Calculated properties

Q: What does transition-state theory on rev-vdW-DF2//r²SCAN+rVV10 give for the reaction EtSH → SH* + C2H5* (EtSH = ethanethiol) on bare Cu(111) (0.88 nm² cell, gas at 10 Pa) (remark: this method missed its lab check on sticking probabilities; with estimated vibrations)?
A: The decadic logarithm of the rate coefficient in s⁻¹ for reaction out of the adsorbed state at 250 °C is 2.9.

Q: What does PBEsol ΔSCF on r²SCAN geometries give for a pair made of the H interstitial and a C-on-Si antisite (H<sub>i</sub>–C<sub>Si</sub>) in 4H-carborundum (4H polytype, charge -1, on the Si site with 4 C at 1.88 to 1.89 Å, atom: Si with 4 C at 1.78 to 1.92 Å, 2.6 Å from the defect) (remark: such values missed their lab check; the frozen core may make Si's shifts 10 to 20% too large)?
A: The ΔE<sub>B</sub>(Si 2p) relative to the same site in the perfect lattice is -0.91 eV and the ΔE<sub>B</sub>(Si 2p) relative to the perfect-crystal Si site average is -0.89 eV.

Q: What does scalar-relativistic MP2 give for the isolated neutral N–Al diatomic system (lowest potential curve found, separated-atom asymptote set to zero) (remark: not checked against measurements)?
A: The E<sub>int</sub> at R = 0.3 Å is 980.6 eV, the E<sub>int</sub> at R = 0.35 Å is 680.0 eV, the E<sub>int</sub> at R = 0.4 Å is 480.4 eV, the E<sub>int</sub> at R = 0.45 Å is 345.9 eV, the E<sub>int</sub> at R = 0.5 Å is 253.9 eV and the E<sub>int</sub> at R = 0.6 Å is 145.0 eV.

Q: What does transition-state theory on rev-vdW-DF2//r²SCAN+rVV10 give for triethylaluminium adsorbed on a-Si<sub>3</sub>N<sub>4</sub> with 4.3 NH<sub>2</sub>/nm² and 4.3 NH/nm² (1.16 nm² slab cell, gas phase at 10 Pa) (remark: not checked against measurements; one patch of a glass that a learned potential made; the slab has a lower form)?
A: The log₁₀ of the equilibrium fractional surface coverage of the undissociated molecule at 250 °C, reactions excluded is -0.7.

Task: estimate the BEEF-vdW on rescaled rev-vdW-DF2 geometries result for substitutional O at a top-layer Si site of the Si-terminated CoSi<sub>2</sub>(111) surface (off-site relaxation of O) (remark: the same calculation in rev-vdW-DF2 missed its lab check on pure metals; the thin clean slab is slightly more stable with its upper planes slid).
Answer: energy to replace one silicon atom with oxygen, using gaseous H<sub>2</sub>O minus H<sub>2</sub> as the source and solid silicon as the sink 1.39 eV

Task: estimate the r²SCAN+rVV10//rev-vdW-DF2 result for the reaction Mo(acac)3(g) + 27/10 SiH4(g) → Mo(s) + 27/10 SiH3OC(CH3)(CHC(CH3)(O))(g) + 3/10 CO2(g) + 6/5 CH4(g) (acac: acetylacetonate) (remark: this method missed its lab check, putting depositions too far uphill).
Answer: ΔE<sub>rxn</sub> (electronic) -0.70 eV, Gibbs reaction energy at 200 °C, all gases at 1 bar each -1.09 eV, Gibbs reaction energy at 300 °C, all gases at 1 bar each -1.22 eV and Gibbs reaction energy at 400 °C, all gases at 1 bar each -1.34 eV

Task: estimate the r²SCAN result for an In atom (bonded to 5 O and 1 H; to 6 O without the defect; 1.95 Å from the defect) at an O vacancy holding two H (charge 0; as two H on metals; the missing O was bonded to 2 In and 2 Ga; nearest metals Ga at 2.1 Å, In at 2.1 Å, Ga at 2.2 Å, In at 2.5 Å and Ga at 3.3 Å) in amorphous In-Ga mixed oxide with a molar In-to-Ga ratio of 3:1 (remark: such values missed their lab check, which had only other elements; a learned potential made the glass).
Answer: ¹¹⁵In NMR quadrupolar coupling parameter C_Q -204 MHz and electric field gradient asymmetry parameter 0.30

Q: What does transition-state theory on r²SCAN+rVV10 give for one HCl molecule in carbon-bridged OSG (SiCOH) with bridging CH<sub>2</sub>:O = 1:3 (model Si<sub>32</sub>C<sub>16</sub>O<sub>48</sub>H<sub>32</sub>) (closest guest–host pair H···O at 1.93 Å, in one cell's bottleneck centred 1.45 Å from the nearest atom of the glass without the guest) (remark: not checked against measurements; the glass is a bond-switching model; may hold only below about 10^4 Pa; what the saddle joins is unconfirmed; a lower path may be missing; the top is approximate, as no saddle converged; uncertain by an order of magnitude or more; a real film may be far more permeable)?
A: The log10 of that cell's dilute-gas permeability in mol/(m s Pa) at 25 °C is -24.1.

Q: What does r²SCAN+rVV10 give for Ruddlesden-Popper Sr<sub>4</sub>Ti<sub>3</sub>O<sub>10</sub> with 4 Sr replaced by Ca per 2 formula units (lowest arrangement found, stress-free, space group Aea2, the ideal Ruddlesden-Popper cell's axes a ≤ b) (remark: not checked against measurements; the Ruddlesden-Popper cell can't hold tilts that may lower it; includes local shifts around the defects)?
A: The avg. Ti polar shift ∥ a is 0.034 Å, the mean polar displacement Δ_Ti along b is 0.034 Å and the average c-axis polar displacement of titanium atoms is 0.000 Å.

Q: What does LAK on r²SCAN geometries give for an O atom (bonded to 1 In, 1 Ga and 1 Zn; 2.22 Å from the defect) at interstitial H (charge +1; as a hydroxyl; nearest metals Zn at 2.5 Å, In at 2.7 Å, Zn at 2.7 Å, In at 2.8 Å and Zn at 2.8 Å) in amorphous In-Ga-Zn oxide (In:Ga:Zn = 3:1:1) (remark: such values missed their lab check; a learned potential made the glass)?
A: The NQCC C_Q for ¹⁷O is 4.40 MHz.

Q: What does PBEsol + Landauer transport give for the hcp Ru(0001)–hcp Ru(0001) contact with a rock-salt TiN(001) interlayer 2 atomic layers thick (layers named in order from the bottom, domain matching 16:11:16 in surface cells, strain within 2.1%, close-packed rows offset in azimuth by 4° then 4° relative to the preceding layer) (remark: the same calculation in r2SCAN missed its lab check on sharp joins of pure metals; an idealized interface)?
A: The RA product is 1.57 fΩ m², the mean electron reflection probability is 72.5 % and the G/A (Landauer) is 0.4615 ×10¹⁵ S/m².

Q: What does B2GP-PLYP-D3(BJ)//ωB97X-D3(BJ) give for gaseous MoO2⁻ (quartet, anion of: molybdenum dioxide) (remark: the doublet is spin-contaminated, so the true gap may differ much)?
A: The doublet–quartet electronic energy gap (E<sub>D</sub> − E<sub>Q</sub>) is 0.36 eV.

Q: What does r²SCAN give for Re on the Zr site (ReZr) in monoclinic zirconium(IV) oxide (spin state with total moment 0 μB for defect charge +3 and 1 μB for defect charge +2) (remark: from an extrapolated curve; such barriers missed their lab check, and real ones can be far lower)?
A: The ΔE<sub>b</sub> for electron capture, q = +3 (classical, from potential energy curves along the configuration coordinate) is 1.74 eV.

Q: What does PBE0-D3(BJ)//ωB97X-D3(BJ) give for the gas-phase dissociative ionization e⁻ + GeMe(OMe) → Ge(OMe) + CH3⁺ + 2 e⁻ (remark: not checked against measurements)?
A: The 0 K thermochemical limit for the reaction is 12.72 eV.

Task: estimate the GGA-PBEsol result for the band of the rock of CH3 bonded to Si (mixed with the antisymmetric Si-C stretch of CH3 bonded to Si; the 3rd highest in wavenumber of 3 such; 2 modes per cell) at the reacting site after the step O-H* + SiMe3(NMe2) → O-SiMe3* + HNMe2 on hydroxylated α-Al2O3(0001), with 15.3 bridging OH per nm² (1.4 nm² cell) (remark: not checked against measurements; the product may have lower forms).
Answer: IR intensity per cell from the dynamic dipole normal to the surface 26 km/mol

Task: estimate the r²SCAN result for O-site vacancy in the amorphous phase of InGaZnO<sub>4</sub> (averaged over O sites coordinated by 1 In, 1 Ga and 2 Zn) (remark: a learned potential made the glass; not checked against measurements).
Answer: energy relative to the average O site, charge +2 -0.04 eV

Q: What does r²SCAN+rVV10 give for the reaction C=C + H2O → C(OH)-CH of one molecule with one C=C bond in a-C:H network whose H atomic fraction is 36% (represented by C<sub>96</sub>H<sub>54</sub>) (at one 1.37 Å bond picked for a low product, with the attacked C bonded to 1 H and 2 C, and the double bond's other C to 3 C at angles of 108° and 127° to the bond, at the transition state) (remark: the glass is a bond-switching model)?
A: The ν<sub>imag</sub> (rest of the glass frozen) is 807 1/cm, the distance from the attacked C to the double bond's other C is 1.53 Å, the C–O_mol distance at the attacked C is 1.55 Å, the d(O_molecule–H_transferred) is 1.07 Å and the distance from the double bond's other C to the transferred H is 1.78 Å.

Task: estimate the r²SCAN-D4//ωB97X-D3(BJ) result for the gas-phase ion-pair formation e⁻ + Sb(SiMe3) → Sb⁻ + SiMe3⁺ + e⁻ (remark: not checked against measurements).
Answer: 0 K thermochemical limit for the reaction 7.47 eV

Q: What does r²SCAN+rVV10 give for the coincidence interface of Ir(111) with two sheets of graphene (matched at 13:16 surface cells, rotated by 13.9°, graphene strained by -0.5% and -0.5%) (remark: an idealized interface)?
A: The r<sub>min</sub>(Ir–C) across the interface is 3.44 Å.

Q: What does HSE06 ΔSCF on r²SCAN geometries give for interstitial Hf in monoclinic HfO2 (P21/c) (charge +4, atom: Hf with 7 O at 1.96 to 2.36 Å and 1 Hf at 2.67 Å, bonded to the defect's own Hf) (remark: such values missed their lab check, which had only other elements; the frozen core may make Hf's shifts 10 to 20% too large)?
A: The E<sub>B</sub>(Hf 4f) − E<sub>B</sub>(Hf 4f, perfect crystal) is 0.98 eV.

Q: What does optB88-vdW//rev-vdW-DF2 give for the (103) surface plane of Al<sub>3</sub>Ta (tantalum trialuminide) (I4/mmm) (outer planes as cut: Ta/Al/Al/Al at depths of 0.0/0.6/1.1/1.7 Å, axes: 3.8 × 3.8 × 8.6 Å) (remark: not checked against measurements)?
A: The WF is 4.05 eV.
Experiment gives Al3Ta (phase not stated) a work function of 3 eV (1500 K, approximate).

Task: estimate the r²SCAN result for C substituting for Si at the coincidence interface of tetragonal MoSi2(110) with β-Si3N4(0001) (Si replaced by a solute atom 1.4 Å from the interface, coverage one solute per 0.53 nm², 3 and 1 surface cells matched, relative rotation 29.9°, Si<sub>3</sub>N<sub>4</sub> strained 3.1% and 2.8%) (remark: not checked against measurements; an idealized interface, with no sites tried inside the Si3N4; the solute relaxes over 1 Å off that site).
Answer: bulk-to-segregation-site energy difference for the solute, substitutional in bulk MoSi<sub>2</sub> as reference (negative = exothermic segregation) -2.59 eV

Q: What does r²SCAN give for an ordered alloy with As on 1 of 8 N sites in AlN (aluminium nitride) (P6<sub>3</sub>mc) (wurtzite, charge-neutral Al<sub>8</sub>N<sub>7</sub>As supercell, space group P3m1)?
A: The average lattice constant a (per host unit cell) is 3.222 Å, the mean cell parameter c, normalised to the host cell is 5.145 Å and the misfit volume per As solute atom with respect to the pure host is 18.8 Å3.

Q: What does r²SCAN+rVV10 give for a full inhibitor layer of bis(dimethylamino)dimethylsilane (bound by SiMe2(NMe2)2 → SiC6H17N2* + ½ H2) on bare Co(0001) surface (in-plane cell area 1.47 nm², areal density of 0.7 molecules/nm²) (remark: another form might fill its gaps)?
A: The work function φ is 3.71 eV.

Q: What does HSE give for Cl atom adsorbed on the surface of a freestanding 1T-HfS<sub>2</sub> monolayer?
A: The lowest-energy charge state for a mid-gap Fermi level is -1 e, the highest thermodynamically stable charge state is 1 e and the lowest thermodynamically stable charge state is -1 e.

Task: estimate the r²SCAN+rVV10 result for Fe-doped tetragonal (P42/nmc) Hf<sub>0.5</sub>Zr<sub>0.5</sub>O<sub>2</sub> with Fe on 18.8% of cation sites and compensating vacancies on 4.69% of O sites (zero stress, one Hf<sub>13</sub>Zr<sub>13</sub>Fe<sub>6</sub>O<sub>61</sub> special quasirandom structure (SQS)) (remark: the tetragonal cell is distorted, and is tetragonal only on average).
Answer: mean q<sub>B</sub>(Fe) 1.86 e, mean q<sub>B</sub>(Hf) 2.73 e, mean q<sub>B</sub>(Zr) 2.68 e and mean q<sub>B</sub>(O) -1.34 e

Task: estimate the r²SCAN result for an Ag substitutional (AgRu) in hexagonal close-packed elemental ruthenium (remark: the same calculation in PBEsol missed its lab check).
Answer: relaxation volume ΔV<sub>rel</sub> 3.0 Å3, strain derivative of the formation energy under tensile biaxial strain in the (001) plane -65 meV/% and ∂E<sub>form</sub>/∂ε for [100] uniaxial loading with free lateral relaxation, tensile strain positive -24 meV/%

Task: estimate the PBEsol + Boltzmann transport with a constant mean free path result for Ba3Cd2Sb4 (C2/m) (r2SCAN structure, axes b < c < a) (remark: the same calculation in r2SCAN missed its lab check; without dispersion, so weakly bound layers or chains may lie too far apart; so anisotropic that a polycrystal's value can lie far from the mean).
Answer: single-band carrier concentration at 295 K from the absolute value of the mean R<sub>H</sub> 0.0976 ×10²² cm⁻³ and μ<sub>H</sub>(295 K) per nm of mean free path 5.04 cm2/V·s

Task: estimate the r²SCAN+rVV10 result for (Zn, Ti)-codoped w-AlN with Zn on 8.33% and Ti on 8.33% of cation sites (film orientation (0001), -3% biaxial strain, Al<sub>40</sub>Zn<sub>4</sub>Ti<sub>4</sub>N<sub>48</sub> simulation cell, one quasi-random structure).
Answer: effective CN of N 3.9 and mean N bond length 1.873 Å

Task: estimate the transition-state theory on r²SCAN+rVV10 result for the reaction O-H* + HfCl4 → O-HfCl3* + HCl at a full inhibitor layer of CF3COOH (bound by CF3COOH + OH* → C2O2F3* + H2O; 3.4 per nm²), less one molecule per cell, on amorphous SiO2 with 4.1 OH per nm² (1.45 nm² cell, gas at 10 Pa) (remark: not checked against measurements; one patch of a glass that a learned potential made; the slab has a lower form; with estimated vibrations).
Answer: base-10 logarithm of the per-site net rate in s⁻¹ at 150 °C, assuming no competing reactions 3.7, base-10 logarithm of the per-site net rate in s⁻¹ at 250 °C, assuming no competing reactions 3.0 and base-10 logarithm of the per-site net rate in s⁻¹ at 350 °C, assuming no competing reactions 2.4

Task: estimate the r²SCAN result for Ge on the N site (GeN) in wurtzite gallium mononitride (N↑ − N↓ equivalent to 0 μB at q = +5 and 1 μB at q = +4, higher-lying local minimum at q = +5) (remark: it has rearranged away from the named sites; the same atoms are lower as another defect; one charge is never the lowest (negative U); an unsure charge correction; one charge would lose its carrier to a band; this method missed its lab check).
Answer: transition level (5+/4+) above E<sub>v</sub> -0.61 eV and transition level (5+/4+) below E<sub>c</sub> 2.97 eV

Q: What does ωB97M-V/C-PCM//B3LYP-D4 give for the aqueous cleavage of the Si-Si bond of Si(BH3⁻)(SiH3)(OH)-SiH3 (a cluster model of silicon with boron) by water (extra explicit H2O: 3, medium: pure water, mechanism: direct with no adduct) (remark: this method missed its lab check)?
A: The ΔG‡(25 °C, largest rise from reactants or any earlier minimum) is 111.8 kJ mol⁻¹ and the log10 of the Eyring rate constant per bond (s⁻¹) in pure water at 25 °C is -6.8.